Simulation summary

formula	case	theory	remark	closest bonding distance of adsorbate Cl to surface Sr [Å]
atomic Cl adsorbed on bare tetragonal SrTiO3(001), SrO-ended	θ = 0.83 nm⁻²	r²SCAN+rVV10	the real surface's reconstruction is left out	2.95